{"formula": "PtZn2", "sg": "Immm", "xc": "r²SCAN", "width of hyperbolic range [eV]": 0.00, "mean interband ε2 from 800 to 2500 nm": 12}